Compound & Space group & Theory & Net magnetic moment [μB per atom] \\
\hline
Nb7In & Im-3m & r2SCAN+rVV10 & 0.00 \\